First-principles data

Formula  Space group  Case  Theory  Result
(001)-oriented Au3InAl surface  P21/m, monoclinic  16.1 Å film  r²SCAN  average nearest-neighbor distance ⟨d_NN⟩ 2.625 Å; slab thickness between the outermost nuclei 14.61 Å; smallest interatomic separation 2.476 Å
Hf2CuZn6  P-3m1  (10-10) surface, 9.2 Å film  r²SCAN  average nearest-neighbor distance ⟨d_NN⟩ 2.497 Å; slab thickness between the outermost nuclei 7.905 Å; smallest interatomic separation 2.366 Å
HfZrSe2Te2  Pm, monoclinic  atomically thin sheet, 4 layers  r2SCAN+D3(BJ)  average nearest-neighbor distance ⟨d_NN⟩ 2.740 Å; thickness between the outermost atoms 23.04 Å; average spacing between neighboring layers 6.511 Å
SrY2F8  C2  (001) surface, 10.3 Å film  HSE06  average nearest-neighbor distance ⟨d_NN⟩ 2.214 Å; slab thickness between the outermost nuclei 9.913 Å; smallest interatomic separation 2.100 Å
(11-20)-oriented Cs5CuBi2 surface  R-3m, rhombohedral  16.1 Å film  HSE06  average nearest-neighbor distance ⟨d_NN⟩ 3.348 Å; slab thickness between the outermost nuclei 14.27 Å; smallest interatomic separation 2.592 Å
(100)-oriented CaC2-type barium dioxide surface  -  3.8 Å film  HSE06  average nearest-neighbor distance ⟨d_NN⟩ 1.818 Å; slab thickness between the outermost nuclei 1.789 Å; smallest interatomic separation 1.475 Å
Bi5SbS4Te5  Cm, monoclinic  atomically thin sheet, 2 layers  r2SCAN+D3(BJ)  average nearest-neighbor distance ⟨d_NN⟩ 2.857 Å; thickness between the outermost atoms 17.88 Å; average spacing between neighboring layers 10.12 Å
Sn3PtS8  P2/m, monoclinic  atomically thin sheet, 2 layers  HSE06+D3  average nearest-neighbor distance ⟨d_NN⟩ 2.476 Å; thickness between the outermost atoms 8.946 Å; average spacing between neighboring layers 5.982 Å
yttrium orthoscandate (YScO3)  R-3, rhombohedral  (10-11) surface plane, 4.5 Å film  HSE06  average nearest-neighbor distance ⟨d_NN⟩ 2.114 Å; slab thickness between the outermost nuclei 3.010 Å; smallest interatomic separation 2.090 Å
(110)-oriented Nb8Ir surface  I4/mmm, tetragonal  13.7 Å film  r²SCAN  average nearest-neighbor distance ⟨d_NN⟩ 2.774 Å; slab thickness between the outermost nuclei 11.36 Å; smallest interatomic separation 2.732 Å
BeGeN2  -  (110) slab, about 7 Å thick (on the ordered crystal's own axes), with Cd for the outermost Be  PBEsol  average nearest-neighbor distance ⟨d_NN⟩ 1.804 Å; thickness between the outermost atoms 6.876 Å; separation between a replacement atom and the closest atom in the rest of the thin film 2.172 Å
(100)-oriented CaMnIrGe2 surface  I-4m2, tetragonal  4.0 Å film  r²SCAN  average nearest-neighbor distance ⟨d_NN⟩ 2.591 Å; slab thickness between the outermost nuclei 3.368 Å; smallest interatomic separation 2.406 Å